With GGA-PBEsol, we obtain for the Co-Au-Ag compound CoAu$_2$Ag in #12 (uniaxial strain ∥ [100]: +0.8%) an a-axis lattice constant of 9.200 angstrom, a b lattice parameter of 2.767 angstrom, a c-axis lattice parameter of 4.967 angstrom, a ρ$_{calc}$ of 15.01 g cm⁻³, an average nearest-neighbor distance ⟨d$_{NN}$⟩ of 2.701 angstrom and a shortest center-to-vertex distance in the Co coordination polyhedron of 2.680 angstrom. With DFT-LDA, we obtain for Na$_3$TaNb$_2$O$_9$ (sodium tantalum niobium oxide) in #38 (remark: doubtful) a directionally averaged hole effective mass (harmonic mean) of 1.552 m_e.